Computed values

We ran HSEsol on cubic perovskite rubidium calcium fluoride and found that its formation energy is -3.60 eV/atom.
We ran B3LYP on HfAu2 (space group I4/mmm) and found that its formation energy is -0.56 eV/atom.
When Cu2MgSiS4 (space group Pmn21) is calculated with optB88-vdW, the formation energy is -0.79 eV/atom.
When delta-aluminum oxyhydroxide (space group Pmn21) is calculated with PBE0, the formation energy is -2.37 eV/atom. When AlO(OH) (boehmite, Cmcm) is measured, the formation enthalpy is -1000 kJ/mol (298 K).
We ran HSEsol on buetschliite (K2Ca(CO3)2) and found that its formation energy is -2.14 eV/atom.
When thorium oxysulfide (space group P4/nmm) is calculated with r2SCAN, corrected for spin-orbit coupling, the formation energy is -3.36 eV/atom.
We ran HSE on 1T-platinum disulfide (remark: it relaxed far from the starting structure) and found that its formation energy is -0.45 eV/atom. When it is measured, the formation enthalpy is -110.1 kJ/mol (298 K).
When chromium monosilicide (space group P213) is calculated with LAK, the formation energy is -0.03 eV/atom. In the lab, it shows a formation enthalpy of -53.3 kJ/mol (298 K, Knudsen effusion mass spectrometry).
When NaCl-type praseodymium arsenide is calculated with AM05, the formation energy is -1.49 eV/atom. Measurements on it find a formation enthalpy of -73.4 kcal/mol, or -1.59 eV/atom (NaCl structure).
We ran LDA on LuSi (space group Cmcm) and found that its formation energy is -0.88 eV/atom.
We ran r2SCAN+D3 on cesium triborate (space group P212121) and found that its formation energy is -2.61 eV/atom.
We ran revTPSS on Pr2Te4O11 (space group C2/c) and found that its formation energy is -1.83 eV/atom.
When brucite magnesium hydroxide (space group P-3m1) is calculated with SCAN, the formation energy is -1.90 eV/atom. Measurements on it find a formation enthalpy of -221.9 kcal/mol (298 K, precipitated).
We ran r2SCAN+rVV10 on cesium tin iodide (space group Pnma) (remark: it relaxed far from the starting structure) and found that its formation energy is -1.05 eV/atom.
We ran revPBE+D3 on lawsonite (CaAl2Si2O7(OH)2·H2O) (space group Cmcm) and found that its formation energy is -2.34 eV/atom. As measured, it has a formation enthalpy of -4846.4 kJ/mol for CaAl2Si2O7(OH)2(H2O) (lawsonite, 298.15 K).
We ran GGA-PBE on chalcopyrite zinc germanium arsenide and found that its formation energy is -0.17 eV/atom. In experiments on it, the formation enthalpy is -73.2 kJ/mol.